{"formula": "B2 OsHf", "xc": "linear response in PBEsol", "λep": 0.08}
{"formula": "BeScSi", "sg": "P-6m2, No. 187", "xc": "linear response in PBEsol", "λep": 0.28}
{"formula": "PdAs2", "sg": "Pa-3, No. 205", "xc": "linear response in PBEsol", "λep": 0.11}
{"formula": "Tc4ZrSc", "sg": "P6_3mc, No. 186", "xc": "linear response in r2SCAN", "λep": 1.22}
{"formula": "IrTe2", "sg": "P-3m1, No. 164", "xc": "linear response in r2SCAN", "λep": 0.92}
{"formula": "CrB-type NbB", "sg": "Cmcm, No. 63", "xc": "linear response in PBEsol", "λep": 0.23}
{"formula": "Lu4RuOs", "sg": "Cmmm", "xc": "linear response in PBEsol", "λep": 0.13}
{"formula": "B2 CuLu", "xc": "linear response in PBEsol", "λep": 0.30}
{"formula": "CdPo", "sg": "Fm-3m, No. 225", "xc": "linear response in PBEsol", "λep": 1.14}
{"formula": "Ni2CaGe2", "sg": "I4/mmm, No. 139", "xc": "linear response in PBEsol", "λep": 0.40}
{"formula": "Pd2CaSrH4", "sg": "P4/mmm, No. 123", "xc": "linear response in PBEsol", "λep": 0.35}
{"formula": "TlLi6Ge", "sg": "P4/mmm, No. 123", "xc": "linear response in r2SCAN", "λep": 0.69}
{"formula": "Be", "sg": "P-3m1, No. 164", "xc": "linear response in r2SCAN", "λep": 0.12, "measured": "Be (P63/mmc): electron–phonon coupling constant = 0.24 (empirical value)"}
{"formula": "Pb2RuZr6", "sg": "P-62m, No. 189", "xc": "linear response in PBEsol", "λep": 0.88}
{"formula": "YCaSi4", "sg": "I-4m2, No. 119", "xc": "linear response in r2SCAN", "λep": 0.56}
{"formula": "Hg2LuLi", "sg": "Fm-3m, No. 225", "xc": "linear response in PBEsol", "λep": 0.76}